We ran r²SCAN+U on RbNaUBr6 (space group P-31c) and found that its magnetisation is 0.065 T.
We ran r²SCAN on FeCoPt intermetallic (space group Imm2) and found that its magnetisation is 1.62 T and its spin polarisation at Fermi level is -43 %.
When CsEu(NH2)3 (space group C2/c) is calculated with r²SCAN, the magnetisation is 0.53 T and the spin polarisation at Fermi level is 82 %.
We ran r²SCAN on the strontium manganese nickel germanide Sr2MnNi3Ge4 (space group P-4m2) and found that its magnetisation is 0.22 T and its spin polarisation at Fermi level is 7 %.
We ran r²SCAN+rVV10 on the potassium plutonium titanium telluride K4Pu3TiTe8 (space group R-3m) and found that its magnetisation is 0.33 T.
When TlMgPuBr6 (space group P-31c) is calculated with r²SCAN+rVV10, the magnetisation is 0.19 T.
When FeNi2Pd8 intermetallic (space group C2/m) is calculated with r²SCAN, the magnetisation is 0.60 T and the spin polarisation at Fermi level is -73 %.
We ran r²SCAN on the cesium aluminum plutonium oxide Cs2AlPu3O12 (space group R-3m) and found that its magnetisation is 0.12 T.
When K3Na2AlF9 (space group P-3m1) is calculated with r²SCAN, the magnetisation is 0.056 T and the spin polarisation at Fermi level is -97 %.
When MnAgAuZn intermetallic (space group F-43m) is calculated with r²SCAN, the magnetisation is 0.78 T and the spin polarisation at Fermi level is -26 %.
When CrNi9Si2 (space group P4/mmm) is calculated with r²SCAN, the magnetisation is 0.18 T and the spin polarisation at Fermi level is 45 %.
We ran r²SCAN on La2Zn3Al intermetallic (space group Imm2) and found that its magnetisation is 0.11 T and its spin polarisation at Fermi level is 21 %.